First-principles data

r²SCAN molecular dynamics gives one impact of a neutral 6.8 eV Xe atom on bare Pt(111) (incident at 30° from the normal, on a line that passes 1.53 Å from Pt at the top and 1.72 Å from Pt at the top, slab at 0 K) (remark: not checked against measurements; one trajectory, not a mean) a kinetic energy of the scattered Xe of 2.85 eV, a final-to-initial energy ratio of scattered Xe of 41.9 %, a final polar angle of the scattered Xe atom relative to the surface normal of 50 deg and a deflection angle of the reflected Xe from its incoming direction of 100 deg.